We ran r2SCAN meta-GGA on the (20-1) surface plane of monoclinic AlOsRu6Ti6 (C2/m, #12) and found that its work function φ is 3.9 eV.

We ran r2SCAN meta-GGA on the (001) surface plane of orthorhombic RuNiTc2 (Cmcm, #63) (no spin) and found that its work function φ is 5.1 eV.

When the (0001) surface of Sc2Co3Ga (R-3m) is calculated with r2SCAN meta-GGA, the work function φ is 3.3 eV.

We ran r2SCAN meta-GGA on the (001) surface of Ba4Sr2Hf4Nb4O19 (I4/mmm) and found that its work function φ is 1.1 eV.

We ran r2SCAN+D4 on the (001) surface plane of monoclinic PaThSe4 (P2/m, #10) and found that its work function φ is 4.4 eV.

When the (100) surface plane of orthorhombic Re5WSc3 (Imma, #74) is calculated with r2SCAN meta-GGA, the work function φ is 4.1 eV.

We ran r2SCAN meta-GGA on the (103) surface plane of orthorhombic TaHfSi (Pnma, #62) and found that its work function φ is 4.1 eV.

When the (001) surface plane of tetragonal Ir2CsAs2 (I4/mmm, #139) is calculated with r2SCAN+rVV10, the work function φ is 1.6 eV.

When the (061) surface plane of orthorhombic In4Mg3 (Cmmm, #65) is calculated with r2SCAN+rVV10, the work function φ is 3.9 eV.

We ran r2SCAN meta-GGA on the (101) surface plane of tetragonal Al4Ca (I4/mmm, #139) and found that its work function φ is 3.2 eV.

We ran r2SCAN+rVV10 on the (0001) surface plane of hexagonal Cu3As (P6_3/mmc, #194) and found that its work function φ is 4.7 eV.

When the (11-1) surface plane of monoclinic Ga7Mn3 (C2/m, #12) is calculated with r2SCAN meta-GGA, the work function φ is 4.1 eV.

We ran r2SCAN meta-GGA on the (210) surface plane of CsCl-type OsZr and found that its work function φ is 3.8 eV.

When the (11-24) surface of MnGe (P63/mmc) is calculated with r2SCAN meta-GGA, the work function φ is 4.4 eV.

We ran r2SCAN meta-GGA on the (116) surface plane of tetragonal TlAu6Pd (I4/mmm, #139) and found that its work function φ is 4.7 eV.

When the (111) surface plane of orthorhombic Ca3SbN (Cmcm, #63) is calculated with r2SCAN meta-GGA, the work function φ is 2.5 eV.